| Formula | Symmetry | Functional | Result |
|---|---|---|---|
| vanadium carbide V3C | #63 | DFT (r2SCAN) | interband ε2 (0.5 eV) 46; interband ε2 (0.75 eV) 44; interband ε2 (1 eV) 43; interband ε2 (1.25 eV) 37; interband ε2 (1.5 eV) 32; interband ε2 (2 eV) 26 |
| Ca8MgPd2 | C2/m | DFT (r2SCAN) | interband ε2 (0.5 eV) 86; interband ε2 (0.75 eV) 51; interband ε2 (1 eV) 31; interband ε2 (1.25 eV) 18; interband ε2 (1.5 eV) 12; interband ε2 (2 eV) 5.6 |
| intermetallic Sc2AuZn | #59 | DFT (r2SCAN) | interband ε2 (3 eV) 12; interband ε2 (5 eV) 7.3 |
| copper nickel niobium oxide Cu3Ni4NbO12 | #204 | r2SCAN+U | interband ε2 (0.5 eV) 25; interband ε2 (0.75 eV) 22; interband ε2 (1 eV) 15; interband ε2 (1.25 eV) 8.3; interband ε2 (1.5 eV) 5.9; interband ε2 (2 eV) 3.6 |